Computed values

r²SCAN+rVV10 gives the reaction Cl* + H* → HCl(g) (recombinative desorption) at neighbouring atoms of two dimers in one row (Ge-Cl and Sn-H) on otherwise unpassivated Ge(001)-(2×1) (A = 2.56 nm² per surface cell) a d(Cl–H) at the TS (bond formed) of 1.57 angstrom, a transition-state interatomic distance of the Sn–H bond broken in the reaction of 2.04 angstrom, a transition-state interatomic distance of the Ge–Cl bond broken in the reaction of 2.47 angstrom and a lower bound on the imaginary frequency of the transition state of 539 cm-1.
r²SCAN+rVV10 gives the reaction Cl* + H* → HCl(g) (recombinative desorption) at neighbouring atoms of two dimers in one row (Ge-Cl and Ge-H) on otherwise clean 2×1 surface of fully strained Si0.5Ge0.5(001) on Si, in-plane strain −2.0% (A = 2.36 nm² per surface cell) (remark: one random arrangement of the alloy; the saddle may be that of another motion) a d(Cl–H) at the TS (bond formed) of 1.29 angstrom, a transition-state interatomic distance of the Ge–H bond broken in the reaction of 3.47 angstrom, a transition-state interatomic distance of the Ge–Cl bond broken in the reaction of 2.85 angstrom and a lower bound on the imaginary frequency of the transition state of 221 cm-1.
r²SCAN+rVV10 predicts that the reaction GaCl3(g) + H* → GaCl2* + HCl(g) (exchange with a surface group; the molecule's Cl atom bonds to the surface group's H atom, and the rest of the molecule stays on the surface) at a surface N adatom on N-adatom 2×2 surface of GaN(0001), covered with H (A = 1.05 nm² per surface cell) (remark: the saddle may be that of another motion) has a d(Cl–H) at the TS (bond formed) of 1.31 angstrom, a transition-state interatomic distance of the N–H bond broken in the reaction of 2.56 angstrom, a transition-state interatomic distance of the Ga–Cl bond broken in the reaction of 3.61 angstrom and a lower bound on the imaginary frequency of the transition state of 153 cm-1.
r²SCAN+rVV10 gives the reaction Cl* + H* → HCl(g) (recombinative desorption) at an adatom and the nearest rest atom (Ge-Cl and Ge-H) on otherwise clean Ge(111)-2×2 with adatoms (1.66 nm² cell) a d(Cl–H) at the TS (bond formed) of 1.56 angstrom, a transition-state interatomic distance of the Ge–H bond broken in the reaction of 1.82 angstrom, a transition-state interatomic distance of the Ge–Cl bond broken in the reaction of 2.85 angstrom and a lower bound on the imaginary frequency of the transition state of 341 cm-1.